{"formula": "(101) face of α-cristobalite SiO2 carrying 4.9 NH2 per nm²", "case": "etch step (*O)2SiF2 + HF(g) + H2O(g) → (*O)SiF3 + *OH + H2O(g) (HF breaking the Si-O back bond, with H2O as the proton's relay; once the site has reacted with 1 HF), supercell cross-section 1.63 nm²", "xc": "transition-state theory on HSE06-D3(BJ)//r2SCAN+rVV10 with a ωB97M-V cluster correction", "remark": "r2SCAN+rVV10 missed its lab check on barriers; the surface is metastable, as it has a lower form", "log₁₀[k(25 °C)/s⁻¹] for reaction from the adsorbed complex": -9.6, "log₁₀[k(250 °C)/s⁻¹] for reaction from the adsorbed complex": -0.8, "log₁₀[k(600 °C)/s⁻¹] for reaction from the adsorbed complex": 3.8}
{"formula": "bare α-Al2O3(0001)", "case": "reaction SiH(NMe2)3 → SiH(NMe2)2* + NMe2* (dissociative adsorption), 1.37 nm² cell", "xc": "transition-state theory on HSE06-D3(BJ)//r2SCAN+rVV10", "remark": "r2SCAN+rVV10 missed its lab check on barriers", "log10(k_f/s⁻¹) at 100 °C starting from the adsorbed pre-reaction complex": 5.4, "log10(k_f/s⁻¹) at 200 °C starting from the adsorbed pre-reaction complex": 7.0, "log10(k_f/s⁻¹) at 300 °C starting from the adsorbed pre-reaction complex": 8.0, "log10(k_f/s⁻¹) at 400 °C starting from the adsorbed pre-reaction complex": 8.7}
{"formula": "Ge(100)-2×1 with the dangling bond of every dimer atom saturated by one H", "case": "etch step (*Ge)2(*GeH)GeF + HF(g) + NH3(g) → (*Ge)2GeF2 + *GeH2 + NH3(g) (HF breaking the Ge-Ge dimer bond, with NH3 as the proton's relay), supercell cross-section 1.28 nm²", "xc": "transition-state theory on HSE06-D3(BJ)//r2SCAN+rVV10", "remark": "r2SCAN+rVV10 missed its lab check on barriers", "log₁₀[k(25 °C)/s⁻¹] for reaction from the adsorbed complex": -2.9, "log₁₀[k(250 °C)/s⁻¹] for reaction from the adsorbed complex": 3.9, "log₁₀[k(600 °C)/s⁻¹] for reaction from the adsorbed complex": 7.6}
{"formula": "bare Ta(110)", "case": "reaction AlMe2(OiPr) → AlMe(OiPr)* + Me* (dissociative adsorption), 1.23 nm² cell", "xc": "transition-state theory on rev-vdW-DF2//r2SCAN+rVV10", "remark": "r2SCAN+rVV10 missed its lab check on barriers; a barrierless path may exist; a lower path may exist; the saddle may be that of another motion", "lg(k/s⁻¹), adsorbed state → TS, at 100 °C": 11.8, "lg(k/s⁻¹), adsorbed state → TS, at 200 °C": 12.1}
{"formula": "hydroxylated β-Ga2O3(010), with 5.8 terminal OH and 5.8 bridging OH per nm²", "case": "reaction O-H* + GaBr3 → O-GaBr2* + HBr (first ligand exchange), 1.37 nm² cell", "xc": "transition-state theory on ωB97M-V//r2SCAN+rVV10", "remark": "r2SCAN+rVV10 missed its lab check on barriers; a lower path may exist; the products lie above the transition state; the saddle may be that of another motion; this method's largest rise lies between other states", "log10 k (s⁻¹) for barrier crossing starting from an intermediate, 100 °C": 4.6, "log10 k (s⁻¹) for barrier crossing starting from an intermediate, 200 °C": 6.6, "log10 k (s⁻¹) for barrier crossing starting from an intermediate, 300 °C": 7.9, "log10 k (s⁻¹) for barrier crossing starting from an intermediate, 400 °C": 8.8}
{"formula": "NH2/NH-terminated β-Si3N4(0001) (6.0 and 6.0 nm⁻², respectively)", "case": "etch step (*N)2(*NH)SiF + HF(g) + NH3(g) → (*N)(*NH)SiF2 + *NH + NH3(g) (HF breaking the Si-N back bond (to *N), with NH3 as the proton's relay), 1.50 nm^2 surface supercell", "xc": "transition-state theory on ωB97M-V//r2SCAN+rVV10 with a CCSD(T) cluster correction", "remark": "r2SCAN+rVV10 missed its lab check on barriers; a higher saddle may lie on the way; the saddle covers only a later part of the step", "log10 of the rate coefficient in s⁻¹ for crossing the activation barrier from the adsorbed state, 25 °C": -8.5, "log10 of the rate coefficient in s⁻¹ for crossing the activation barrier from the adsorbed state, 250 °C": 0.6, "log10 of the rate coefficient in s⁻¹ for crossing the activation barrier from the adsorbed state, 600 °C": 5.4}
{"formula": "bare Co(0001) facet", "case": "reaction OMe* → O* + CH3* (ligand's decomposition on a metal; following MeOH → OMe* + H), periodic surface cell, 0.84 nm²", "xc": "transition-state theory on rev-vdW-DF2//r2SCAN+rVV10", "remark": "not checked against measurements", "log10 of the rate constant in s⁻¹ at 100 °C": -4.1, "log10 of the rate constant in s⁻¹ at 200 °C": -0.4, "log10 of the rate constant in s⁻¹ at 300 °C": 2.0, "log10 of the rate constant in s⁻¹ at 400 °C": 3.7}
{"formula": "hydroxylated monoclinic ZrO2(-111), with 4.5 bridging OH per nm²", "case": "reaction O-Zr(NMe2)3* → O-ZrH(NMe2)2* + MeN=CH2 (β-hydride elimination; following O-H* + Zr(NMe2)4 → O-Zr(NMe2)3* + HNMe2; the grafted Zr is bonded to two O of the surface), slab area 1.33 nm² per cell", "xc": "transition-state theory on HSE06-D3(BJ)//r2SCAN+rVV10", "remark": "not checked against measurements; the products lie above the transition state", "log₁₀(k/s⁻¹) for barrier crossing at 100 °C": -12.2, "log₁₀(k/s⁻¹) for barrier crossing at 200 °C": -7.0, "log₁₀(k/s⁻¹) for barrier crossing at 300 °C": -3.6, "log₁₀(k/s⁻¹) for barrier crossing at 400 °C": -1.2}
{"formula": "hydroxylated rutile-SnO2(110) carrying 4.7 terminal OH nm⁻² and 4.7 bridging OH nm⁻²", "case": "reaction OH* + NH3 → NH2* + H2O (surface group's replacement), periodic surface cell, 1.29 nm²", "xc": "transition-state theory on rev-vdW-DF2//r2SCAN+rVV10", "remark": "not checked against measurements; sensitive to the slab's thickness", "lg(k/s⁻¹), adsorbed state → TS, at 300 °C": -6.6, "lg(k/s⁻¹), adsorbed state → TS, at 400 °C": -3.8}
{"formula": "3C-SiC(001)-2x1, H-covered except at the site", "case": "reaction AlCl3(g) → AlCl2* + Cl* (dissociative adsorption) at the two atoms of one dimer (bare Si and bare Si), periodic surface cell, 1.52 nm²", "xc": "transition-state theory on r2SCAN+rVV10", "remark": "this method missed its lab check on barriers; a higher saddle may lie on the way; the saddle covers only a later part of the step", "log10 of the rate constant in s⁻¹ from the start of the path at 1100 °C": 12.2, "log10 of the rate constant in s⁻¹ from the start of the path at 1350 °C": 12.3, "log10 of the rate constant in s⁻¹ from the start of the path at 1600 °C": 12.3}
{"formula": "otherwise unpassivated GaP(110) surface", "case": "reaction C2H5* → H* + C2H4(g) (β-hydride elimination; the group's β H atom goes to a surface P atom that is bonded to its site) at two bonded surface atoms (Ga-C2H5 and bare P), periodic surface cell, 1.25 nm²", "xc": "transition-state theory on RPBE//r2SCAN+rVV10", "remark": "not checked against measurements", "log10 of the rate constant in s⁻¹ at 400 °C": 4.5, "log10 of the rate constant in s⁻¹ at 550 °C": 6.0, "log10 of the rate constant in s⁻¹ at 700 °C": 7.0}
{"formula": "Si(111), with one H on each top Si atom", "case": "etch step (*Si)GeCl3 + HF(g) + H2O(g) → *SiH + GeCl3F(g) + H2O(g) (HF breaking the last Ge-Si back bond, with H2O as the proton's relay), 1.15 nm² cell", "xc": "transition-state theory on HSE06-D3(BJ)//r2SCAN+rVV10 with a CCSD(T) cluster correction", "remark": "r2SCAN+rVV10 missed its lab check on barriers", "log₁₀[k(25 °C)/s⁻¹] for reaction from the adsorbed complex": -40.9, "log₁₀[k(250 °C)/s⁻¹] for reaction from the adsorbed complex": -18.9, "log₁₀[k(600 °C)/s⁻¹] for reaction from the adsorbed complex": -7.1}
{"formula": "otherwise H-covered InN(0001)", "case": "reaction OH* + H* → O* + H2(g) (elimination from an adsorbed fragment; the group's H leaves with the other site's H) at two neighbouring top atoms (In-OH and In-H), H on three top atoms in four, 1.30 nm² cell", "xc": "transition-state theory on rev-vdW-DF2//r2SCAN+rVV10", "remark": "not checked against measurements; the surface rearranged as it relaxed", "log10 of the rate constant in s⁻¹ at 400 °C": 3.9, "log10 of the rate constant in s⁻¹ at 550 °C": 5.5, "log10 of the rate constant in s⁻¹ at 700 °C": 6.6}
{"formula": "otherwise hydrogen-terminated diamond (110)", "case": "reaction NH2* → NH* + H* (decomposition of an adsorbed fragment; the group's H moves to a surface C atom that is bonded to its site) at two bonded surface atoms (C-NH2 and bare C), slab area 1.07 nm² per cell", "xc": "transition-state theory on rev-vdW-DF2//r2SCAN+rVV10", "remark": "r2SCAN+rVV10 missed its lab check on barriers", "log₁₀(k/s⁻¹) for barrier crossing at 700 °C": 5.7, "log₁₀(k/s⁻¹) for barrier crossing at 900 °C": 6.9, "log₁₀(k/s⁻¹) for barrier crossing at 1100 °C": 7.8}
{"formula": "otherwise unpassivated GaAs(110) surface", "case": "reaction H* + H* → H2(g) (recombinative desorption) at two top atoms that face each other across a trough (Ga-H and As-H), periodic surface cell, 1.35 nm²", "xc": "transition-state theory on ωB97M-V//r2SCAN+rVV10", "remark": "r2SCAN+rVV10 missed its lab check on barriers", "log10 of the rate constant in s⁻¹ at 400 °C": 5.9, "log10 of the rate constant in s⁻¹ at 550 °C": 7.2, "log10 of the rate constant in s⁻¹ at 700 °C": 8.1}
{"formula": "bare InP (110) surface", "case": "reaction PH2C(CH3)3(g) → PHC(CH3)3* + H* (dissociative adsorption; PHC(CH3)3 goes to the In atom and H to the P atom) at two top atoms that face each other across a trough (bare In and bare P), slab area 1.47 nm² per cell", "xc": "transition-state theory on rev-vdW-DF2//r2SCAN+rVV10", "remark": "r2SCAN+rVV10 missed its lab check on barriers", "log10(k_f/s⁻¹) at 400 °C starting from the adsorbed pre-reaction complex": 8.8, "log10(k_f/s⁻¹) at 550 °C starting from the adsorbed pre-reaction complex": 9.5, "log10(k_f/s⁻¹) at 700 °C starting from the adsorbed pre-reaction complex": 10.0}
{"formula": "hydroxylated anatase TiO2(001), with 4.7 terminal OH per nm²", "case": "reaction O-Ti(NMe2)3* → O-Ti(NMe2)(NMeCH2)* + HNMe2 (hydrogen transfer between ligands; following O-H* + Ti(NMe2)4 → O-Ti(NMe2)3* + HNMe2; the grafted Ti is bonded to one O of the surface), 1.28 nm² cell", "xc": "transition-state theory on RPBE//r2SCAN+rVV10", "remark": "not checked against measurements; the starting surface has a lower form", "log10 of the rate constant in s⁻¹ at 100 °C": -8.1, "log10 of the rate constant in s⁻¹ at 200 °C": -3.8, "log10 of the rate constant in s⁻¹ at 300 °C": -1.0, "log10 of the rate constant in s⁻¹ at 400 °C": 1.0}
{"formula": "Ni(111) with a terrace I coverage of 1.2 nm⁻²", "case": "etch step *NiI + *I → NiI2(g) (the Ni is an adatom, and takes I from the terrace), 0.83 nm^2 surface supercell", "xc": "transition-state theory on r2SCAN+rVV10", "remark": "not checked against measurements; the products lie above the transition state", "log10 of the rate constant for crossing the barrier (in s⁻¹) at 25 °C": 10.2, "log10 of the rate constant for crossing the barrier (in s⁻¹) at 250 °C": 11.2, "log10 of the rate constant for crossing the barrier (in s⁻¹) at 600 °C": 11.7}
{"formula": "Si(110) slab with the remaining surface sites capped by H atoms", "case": "reaction AsH2* + H* → AsH* + H2(g) (elimination from an adsorbed fragment; the group's H leaves with the other site's H) at two bonded surface atoms (Ge-AsH2 and Ge-H), slab area 1.25 nm² per cell", "xc": "transition-state theory on r2SCAN+rVV10", "remark": "not checked against measurements", "log₁₀(k/s⁻¹) for barrier crossing at 400 °C": 1.0, "log₁₀(k/s⁻¹) for barrier crossing at 600 °C": 4.0, "log₁₀(k/s⁻¹) for barrier crossing at 800 °C": 5.9, "log₁₀(k/s⁻¹) for barrier crossing at 1000 °C": 7.2}
{"formula": "bare AlN(10-10)", "case": "reaction Ga(C2H5)3(g) → Ga(C2H5)2* + C2H5* (dissociative adsorption; Ga(C2H5)2 goes to the N atom and C2H5 to the Al atom) at two top atoms that face each other across a trough (bare Al and bare N), periodic surface cell, 1.23 nm²", "xc": "transition-state theory on rev-vdW-DF2//r2SCAN+rVV10", "remark": "r2SCAN+rVV10 missed its lab check on barriers; a higher saddle may lie on the way", "lg(k/s⁻¹), adsorbed state → TS, at 1100 °C": 11.7, "lg(k/s⁻¹), adsorbed state → TS, at 1350 °C": 12.0, "lg(k/s⁻¹), adsorbed state → TS, at 1600 °C": 12.1}
{"formula": "bare W(110)", "case": "reaction SiH3(NiPr2) → SiH3* + NiPr2* (dissociative adsorption), 1.13 nm² cell", "xc": "transition-state theory on RPBE//r2SCAN+rVV10", "remark": "r2SCAN+rVV10 missed its lab check on barriers", "lg(k/s⁻¹), adsorbed state → TS, at 100 °C": -4.9, "lg(k/s⁻¹), adsorbed state → TS, at 200 °C": -1.1, "lg(k/s⁻¹), adsorbed state → TS, at 300 °C": 1.3, "lg(k/s⁻¹), adsorbed state → TS, at 400 °C": 3.1}
{"formula": "otherwise unpassivated InSb(110) surface", "case": "reaction AsH2C(CH3)3(g) + CH3* → AsHC(CH3)3* + CH4(g) (exchange with a surface group; the molecule's H atom bonds to the surface group's C atom, and the rest of the molecule stays on the surface) at a surface In atom, Sb-H at a neighbouring site, 1.80 nm² periodic surface cell", "xc": "transition-state theory on r2SCAN+rVV10", "remark": "not checked against measurements", "lg(k/s⁻¹), adsorbed state → TS, at 300 °C": 3.3, "lg(k/s⁻¹), adsorbed state → TS, at 400 °C": 4.7, "lg(k/s⁻¹), adsorbed state → TS, at 500 °C": 5.7}
{"formula": "hydroxylated monoclinic HfO2(-111), with 2.3 terminal OH and 2.3 bridging OH per nm²", "case": "reaction OH* + H2O2 → OOH* + H2O (surface group's replacement), 1.31 nm² cell", "xc": "transition-state theory on HSE06-D3(BJ)//r2SCAN+rVV10", "remark": "not checked against measurements; the barrier may be largely the molecule's release from another site; the products lie above the transition state; the reference surface relaxed to a lower form; the surface rearranged as it relaxed", "log10(k_f/s⁻¹) at 100 °C starting from the adsorbed pre-reaction complex": 8.2, "log10(k_f/s⁻¹) at 200 °C starting from the adsorbed pre-reaction complex": 9.2, "log10(k_f/s⁻¹) at 300 °C starting from the adsorbed pre-reaction complex": 9.8, "log10(k_f/s⁻¹) at 400 °C starting from the adsorbed pre-reaction complex": 10.2}
{"formula": "otherwise unpassivated GaN(10-10) surface", "case": "reaction CH3* + H* → CH4(g) (recombinative desorption) at two top atoms that face each other across a trough (Ga-CH3 and N-H), periodic surface cell, 1.32 nm²", "xc": "transition-state theory on ωB97M-V//r2SCAN+rVV10", "remark": "r2SCAN+rVV10 missed its lab check on barriers", "log10 of the rate constant in s⁻¹ at 700 °C": 4.7, "log10 of the rate constant in s⁻¹ at 900 °C": 6.1, "log10 of the rate constant in s⁻¹ at 1100 °C": 7.2}